| Crystal | Space group | Case | Theory | Remark | Result |
|---|---|---|---|---|---|
| Ca$_{2}$BiGaO$_{6}$ (calcium bismuth gallium oxide) | P2$_{1}$/c | holes | r2SCAN + spin-orbit coupling | - | S (300 K, doping 1e+18 cm⁻³) 723 μV/K; S (300 K, doping 1e+19 cm⁻³) 525 μV/K; S (300 K, doping 1e+20 cm⁻³) 328 μV/K; S (300 K, doping 1e+21 cm⁻³) 143 μV/K |
| Ag$_{3}$Sc(AsO$_{4}$)$_{2}$ | C2/m | holes | r2SCAN + spin-orbit coupling | The undoped crystal's own electrons and holes change the coefficient by 10 μV/K or more up to 10¹⁸ per cm³ at 900 K, and the second set's often at heavier doping and lower temperature too. Those values hang on the gap, and on giving electrons and holes the same relaxation time. r2SCAN usually makes a gap too narrow. HSE06 gives these bands a gap of 2.61 eV; The holes are so heavy that they may hop rather than move in bands, which the calculation assumes | S (300 K, doping 1e+18 cm⁻³) 762 μV/K; S (300 K, doping 1e+19 cm⁻³) 563 μV/K; S (300 K, doping 1e+20 cm⁻³) 365 μV/K; S (300 K, doping 1e+21 cm⁻³) 168 μV/K |
| Ba$_{6}$TeSe$_{2}$S$_{3}$ | C2/m | electrons | HSE06 + spin-orbit coupling | - | S (300 K, doping 1e+18 cm⁻³) -495 μV/K; S (300 K, doping 1e+19 cm⁻³) -300 μV/K; S (300 K, doping 1e+20 cm⁻³) -126 μV/K; S (300 K, doping 1e+21 cm⁻³) -30 μV/K |
| Sr$_{2}$SnO$_{4}$ (strontium tin oxide) | P4$_{2}$/ncm | electrons | HSE06 + spin-orbit coupling | - | S (300 K, doping 1e+18 cm⁻³) -372 μV/K; S (300 K, doping 1e+19 cm⁻³) -184 μV/K; S (300 K, doping 1e+20 cm⁻³) -55 μV/K |
| Al$_{2}$HfO$_{5}$ (aluminum hafnium oxide) | Cmcm | holes | HSE06 + spin-orbit coupling | - | S (300 K, doping 1e+18 cm⁻³) 549 μV/K; S (300 K, doping 1e+19 cm⁻³) 354 μV/K; S (300 K, doping 1e+20 cm⁻³) 184 μV/K; S (300 K, doping 1e+21 cm⁻³) 98 μV/K |
| HgSO$_{4}$ | Pmn2$_{1}$ | electrons | HSE06 + spin-orbit coupling | - | S (300 K, doping 1e+18 cm⁻³) -375 μV/K; S (300 K, doping 1e+19 cm⁻³) -187 μV/K; S (300 K, doping 1e+20 cm⁻³) -56 μV/K |
| BaLa$_{2}$TiN$_{4}$ (barium lanthanum titanium nitride) | Cmcm | electrons | HSE06 + spin-orbit coupling | - | S (300 K, doping 1e+18 cm⁻³) -492 μV/K; S (300 K, doping 1e+19 cm⁻³) -300 μV/K; S (300 K, doping 1e+20 cm⁻³) -133 μV/K; S (300 K, doping 1e+21 cm⁻³) -33 μV/K |
| Cu$_{2}$HfS$_{3}$ (copper hafnium sulfide) | P2$_{1}$/m | holes | r2SCAN + spin-orbit coupling | The undoped crystal's own electrons and holes change the coefficient by 10 μV/K or more up to 10¹⁸ per cm³ at 600 K and up to 10¹⁹ at 900 K, and the second set's often at heavier doping and lower temperature too. Those values hang on the gap, and on giving electrons and holes the same relaxation time. r2SCAN usually makes a gap too narrow. HSE06 gives these bands a gap of 1.40 eV | S (300 K, doping 1e+18 cm⁻³) 476 μV/K; S (300 K, doping 1e+19 cm⁻³) 282 μV/K; S (300 K, doping 1e+20 cm⁻³) 117 μV/K; S (300 K, doping 1e+21 cm⁻³) 58 μV/K |